Simulation summary

Task: estimate the r²SCAN result for a (102) slab of orthorhombic TmMnSi [#62].
Answer: specific surface energy 1.60 J/m²